DFT results

* melt-quenched amorphous InGaZnO4 (quench rate 270 K/ps), H atom (neighbours Zn at 1.62 Å (which has 3 O), In at 1.77 Å (5 O); nearest O at 2.37 and 2.52 Å) at interstitial H (charge -1; as H on metal; nearest metals Zn at 1.6 Å, In at 1.8 Å, Ga at 2.5 Å, Zn at 3.0 Å and In at 3.2 Å): r2SCAN (remark: such values missed their lab check, which had only other elements; a learned potential made the glass; usually not the lowest form at this charge) C_Q(²H) 0.093 MHz, quadrupolar asymmetry 0.17